When lutetium atoms randomly occupying aluminum lattice sites in LuAl<sub>2</sub> [#227] (5.9 per 100 lattice sites, or 9% of the Al sites) is calculated with GGA-PBEsol, the d<sub>min</sub>(Lu–Lu) is 2.78 Å, the d<sub>min</sub>(Lu–Al) is 2.79 Å and the d<sub>min</sub>(Al–Al) is 2.60 Å.
We ran GGA-PBEsol on disorder due to antisite defects in LuAl<sub>3</sub> [#221] (long-range order parameter 0.00, where 1 is ordered and 0 random) (remark: the lattice partly rebuilt itself on relaxing; a cell changed shape, which a film might not allow) and found that its d<sub>min</sub>(Lu–Lu) is 3.06 Å, its d<sub>min</sub>(Lu–Al) is 2.78 Å and its d<sub>min</sub>(Al–Al) is 2.52 Å.